When tetragonal BaTiO3 (space group P4mm) (at 2.5 GPa) is calculated with GGA-PBE, the lowest zone-center optical phonon frequency (negative if imaginary) is -130.2 1/cm.
When cesium metaniobate (CsNbO3) (space group No. 99) is calculated with MACE-MPA-0 (machine-learned potential), the lowest zone-center optical phonon frequency (negative if imaginary) is 74.65 1/cm.
When rubidium lithium tantalum oxide (RbLiTa2O6) (space group No. 123) is calculated with GGA-PBEsol, the lowest zone-center optical phonon frequency (negative if imaginary) is -206.1 1/cm.
When YSc2InN4 (space group P4mm) (-1.5% biaxial strain in the (001) plane) is calculated with PET-MAD-S 1.6 (machine-learned potential), the lowest zone-center optical phonon frequency (negative if imaginary) is 114.8 1/cm.